## Li3WO3F3 (R3)
DFT (PBEsol) results
average high-frequency dielectric constant: 2.905
polarization-averaged long-wavelength refractive index: 1.704
ne − no: -0.120

## LiCdP (R-3m)
DFT (PBEsol) results
remark: doubtful
average high-frequency dielectric constant: 10.47
polarization-averaged long-wavelength refractive index: 3.235

## CsRbLi2I4 (Imm2), +2% biaxial strain in the (100) plane
DFT (PBEsol) results
average high-frequency dielectric constant: 3.160
polarization-averaged long-wavelength refractive index: 1.778

## ordered Zn0.25Cd0.75Te (Amm2)
SOGGA11 results
average high-frequency dielectric constant: 6.268
polarization-averaged long-wavelength refractive index: 2.504

## MgCd2AsClI2 (Pm)
PBEsol+U results
remark: doubtful
average high-frequency dielectric constant: 5.321
polarization-averaged long-wavelength refractive index: 2.307

## B6Sb5P (P31m), +4.5% shear strain between [11-20] and [0001]
DFT (r2SCAN) results
remark: doubtful
average high-frequency dielectric constant: 10.61
polarization-averaged long-wavelength refractive index: 3.257

## MgV2S6 (C2/m), +3% biaxial strain in the (001) plane
DFT (PBEsol) results
remark: doubtful
average high-frequency dielectric constant: 10.86
polarization-averaged long-wavelength refractive index: 3.295

## Cs2TeCl4Br2 (I4/mmm)
DFT (r2SCAN) results
average high-frequency dielectric constant: 3.318
polarization-averaged long-wavelength refractive index: 1.822
ne − no: 0.091

## Zn4As2IBr (I-4)
DFT (PBEsol) results
remark: doubtful
average high-frequency dielectric constant: 7.882
polarization-averaged long-wavelength refractive index: 2.807

## MgZn2C3N6 (C2/m)
DFT (LDA) results
average high-frequency dielectric constant: 4.377
polarization-averaged long-wavelength refractive index: 2.092

## ordered BaSe2.5S0.5 (C2)
DFT (r2SCAN) results
remark: doubtful
average high-frequency dielectric constant: 5.515
polarization-averaged long-wavelength refractive index: 2.348

## GeS2 (P41212)
DFT (PBEsol) results
average high-frequency dielectric constant: 6.702
polarization-averaged long-wavelength refractive index: 2.589
ne − no: -0.069
expt.: GeS2 (amorphous): refractive index 2.1635 (at 532 nm)

## BeZn2CdSe4 (P-42m)
AM05 results
average high-frequency dielectric constant: 7.009
polarization-averaged long-wavelength refractive index: 2.647

## Sr3PbSe4 (P4/mmm), +1% biaxial strain in the (001) plane, other dimensions held
DFT (PBEsol) results
remark: doubtful
average high-frequency dielectric constant: 7.952
polarization-averaged long-wavelength refractive index: 2.820

## Fr2ZnCdI6 (P-3m1)
HLE16 results
average high-frequency dielectric constant: 3.106
polarization-averaged long-wavelength refractive index: 1.762
ne − no: 0.078

## Cs4CuBr3 (Cmmm)
DFT (r2SCAN) results
average high-frequency dielectric constant: 2.837
polarization-averaged long-wavelength refractive index: 1.684